formula & symmetry & system & method & result \\
\hline
VW4Si10 & I4/mmm & +2% biaxial strain in the (100) plane & PET-OMAD-S (machine-learned potential) & energy relative to the unstrained structure 14.50 meV/atom; mean biaxial stress (tension positive) 8.481 GPa \\
Y$_2$SrTiO$_6$ & R32 & pressure: 2 GPa & MACE-MPA-0 (machine-learned potential) & mean atomic volume 15 A^3/atom \\
PtPdNiSi & Pmc21 & - & GGA-PBE & electronic density of states near the Fermi level (within about 0.2 eV) 0.550 states/eV per atom \\
Ta$_3$Pt$_3$Ge$_2$Si & P$\bar{6}$ & - & GGA-PBEsol & ρ$_{calc}$ 15.41 g cm⁻³; mean nearest-neighbour distance 2.491 Å; a 6.458 Å; c lattice constant 3.881 Å; average of the 12 shortest interatomic distances from the Pt site 2.815 Å \\
MoNi$_2$P$_{12}$ & C2/c & - & GGA-PBE & formation energy from the elements -0.2 eV atom⁻¹ \\
CdO$_{2}$Sr & R$\bar{3}$m, no. 166 & in the unit cell of SrCaO$_{2}$ & DFT-LDA & mean nearest-neighbour distance 2.429 Å; average of the 6 shortest interatomic distances from the Cd site 2.407 Å \\
La$_2$GeMoN$_4$ & P$\bar{6}$m2 & - & GGA-PBEsol & mean atomic volume 14 A^3/atom \\
YSc$_5$N$_6$ & C2/m & - & rev-vdW-DF2 & calculated E$_g$ 0.0 eV \\